Simulation summary

Compound, Case, Functional, Remark, Isotropic ¹¹⁵In hyperfine coupling (mean over 9 sites where that is In) [MHz], "¹¹⁵In contact hyperfine constant (min over sites where that atom is In, N = 9) [MHz]", Highest ¹¹⁵In Fermi contact hyperfine coupling over 9 sites where the metal in question is In [MHz], Scatter (1σ) of the isotropic ¹¹⁵In hyperfine coupling (over 9 sites where that is In) [MHz], Isotropic ¹¹⁵In hyperfine coupling (mean over the 4 sites where it's bonded to 3 O) [MHz], Isotropic ¹¹⁵In hyperfine coupling (mean over the 3 sites where it's bonded to 4 O) [MHz]
underdense amorphous InGaZnO4 of density 4.75 g/cm³, metal with the most spin at an O vacancy holding one H (charge 0; with one electron trapped on metals), r²SCAN, not checked against measurements; a learned potential made the glass; this method's Ga and In couplings were 30 to 70% too small in two measured radicals; the isotropic part lacks core polarization; such forms are almost never the stable ones; some sites may ionize in a larger cell, 5973, 4287, 7816, 1269, 6520, 5606